Calculated properties

compound & space group & system & method & remark & result \\
\hline
breaking of the germanium–oxygen bond of Ge(OH)3-OSiH3, a cluster mimicking the oxide formed from SiGe, by the F⁻ ion in water & - & no extra explicit waters, [etchant] = 1 mol/L, by an associative mechanism & DLPNO-CCSD(T)/CBS//B3LYP-D4 plus ωB97M-V/SMD solvation & this method missed its lab check; the change with temperature is unreliable; with so few waters the barrier may be far off & log10 of the Eyring rate per bond in s⁻¹ (80 °C, 1 mol/L of etchant) 3.4 \\
diamond cubic Si & Fd-3m & Pt on Si's site next to Se on Si's site, charge 0, spin 1, about C3v symmetry, nucleus: Si with 4 Si at 2.36 Å, 7.7 Å from the atom with the most spin, mean of 6 alike & DFT-HSE06 & the ground state is unsure; sensitive to the k-mesh; rough, as it's sensitive to the k-mesh; the isotropic part lacks core polarization & isotropic ²⁹Si hyperfine coupling a -4.01 MHz; axial ²⁹Si hyperfine coupling b (A∥ = a + 2b) -0.81 MHz \\
clean (001) face of HfO2 in the monoclinic phase & - & Cl atom (bonded to 2 Hf of the surface) of reacted AlCl3 (split into AlCl2 (on Hf and O) and Cl (on Hf)), θ = 0.95 nm⁻² & r2SCAN+rVV10 & the surface is metastable, as it has a lower form; other products may be lower & shortest bond length Cl-Hf (to the surface) 2.53 Å; longest bond length Cl-Hf (to the surface) 2.70 Å; height above the adsorbate-free surface's top heavy atom 0.6 Å \\
HfZrO4 & Pc & Sc atom occupying a Hf lattice site paired with an Al atom occupying a Zr lattice site, polar orthorhombic phase, Hf and Zr in alternate (001) planes, charge -1, spin 1/2, about C1 symmetry, nucleus: Al with 6 O at 1.92 to 2.00 Å, part of the defect, 1.94 Å from the atom with the most spin & r2SCAN on HSE06 geometries & this charge is never the stable one; the isotropic part lacks core polarization & isotropic ²⁷Al hyperfine coupling a -25.2 MHz; axial ²⁷Al hyperfine coupling b (A∥ = a + 2b) 0.84 MHz \\
α-Al2O3 (0001) (hydroxylated, bridging OH: 15.3 nm⁻²) & - & Zr atom (in a molecule with no bond to the surface; bonded to 3 N and 5 C) of intact adsorbed ZrCp(NMe2)3, θ = 0.73 nm⁻² & HSE06 ΔSCF on r2SCAN+rVV10 geometries & its lab check passed, but had no case like this; its calibration, in a metal, may not carry over; less sure for a transition metal in a compound & core-level Zr 3d5/2 binding energy (from the vacuum level of the adsorbate-free surface, calibrated to one measured line) 184.53 eV \\
H interstitial in 1:3:2 (In:Ga:Zn) amorphous In-Ga-Zn oxide & - & number of atoms: 168, sample index: 3 & HSE06 + transition-state theory with r2SCAN prefactors & a learned potential made the glass; the activation energy is too high, to judge by measurements & log10 of the defect's diffusivity in cm²/s (charge +1, at 100 °C) -23.0; log10 of the defect's diffusivity in cm²/s (charge +1, at 200 °C) -18.7; log10 of the defect's diffusivity in cm²/s (charge +1, at 300 °C) -15.8; log10 of the defect's diffusivity in cm²/s (charge +1, at 400 °C) -13.7 \\
GaAs & - & vacant As site paired with a B atom occupying a Ga lattice site, charge 0, spin 1/2, about Cs symmetry, nucleus: Ga with 4 As at 2.45 to 2.47 Å, 3.63 Å from the atom with the most spin, mean of 3 alike & DFT-HSE06 & this charge is never the stable one; the isotropic part lacks core polarization & principal ⁶⁹Ga hyperfine value (smallest in size) 315 MHz; principal ⁶⁹Ga hyperfine value (middle in size) 318 MHz; principal ⁶⁹Ga hyperfine value (largest in size) 341 MHz \\
bare wurtzite ZnO(10-10) & - & ordered monolayer of the carboxylic acid C3H6O2 (R-COOH → RCOO* + H*, R = ethyl, H* on a surface anion), 3.98 molecules/nm², 2 per cell & rev-vdW-DF2 & this kind of calculation missed its lab check & monolayer thickness (from the uncoated surface's top atom to the molecules', not counting H) 4.3 Å \\
the gas-phase oxidative addition PtCl2(CO)2 + GeH4 → PtH(GeH3)Cl2(CO)2 & - & - & r2SCAN-D4//ωB97X-D3(BJ) & the same calculation in ωB97M-V missed its lab check on activation energies & activation enthalpy at 298 K (from separated reactants, singlet path) 91.6 kJ/mol \\
Ge(110) surface with each topmost Ge atom bonded to one H atom & - & etch step (*Ge)(*GeH)2GeCl + H2O(g) → (*Ge)(*GeH)GeCl(OH) + *GeH2 (H2O breaking the Ge-Ge chain bond), A_cell = 1.36 nm² & HSE06-D3(BJ)//r2SCAN+rVV10 & its k-points omit Γ, so the gap may be too wide & calculated gap of the thin slab with its surface states (before the step) 2.47 eV; highest occupied level of the slab (before the step, relative to vacuum) -5.37 eV; lowest unoccupied level of the slab (before the step, relative to vacuum) -2.90 eV; calculated gap of the thin slab with its surface states (at the transition state) 2.17 eV; calculated gap of the thin slab with its surface states (with the products adsorbed) 2.36 eV \\
free-standing rutile (P42/mnm) TiO2(110) slab with 6 cation layers & - & 2×1 cell, bare, 2 Lu and 1 V_O per 38 Å² cell with Lu substituted for Ti, dopants in the middle layers & r2SCAN+rVV10 & not checked against measurements; the k-mesh can miss a band edge; 4f levels left out & ionisation energy (face with the higher vacuum level) 7.80 eV; ionisation energy (face with the lower vacuum level) 6.89 eV; electron affinity (face with the higher vacuum level) 6.18 eV; electron affinity (face with the lower vacuum level) 5.27 eV; calculated band gap (counting any surface states) 1.6 eV \\
formation of [Sc(H2PO4)2(H2O)4]⁺ from [Sc(H2PO4)(H2O)5]²⁺ and H2PO4⁻ with release of H2O in aqueous solution & - & ligand, in any protonation state: phosphate & r2SCAN-D4/SMD//B3LYP-D4 with no outer waters & the same calculation in ωB97M-V/SMD missed its lab check; the method's mean absolute error on like measurements is 10.1 log units & log10 of the binding constant at 25 °C 10.7 \\